Simulation summary

Formula & Method & E$_{f}$ (relative to the atom in c-Si) [eV] \\
\hline
a-SiO$_{2}$ model D O migration path O→Si⁴⁺→O (site 80, θ(Si-O-Si) = 128°, 124°) & HSE06 (CP2K, on a learned potential's structure) & 4.17 \\
Si hopping along O-Si⁴⁺-O in amorphous SiO2 with an oxygen vacancy (around 9: Si-O-Si 118° and 126°) & r2SCAN (CP2K, relaxed) & 5.78 \\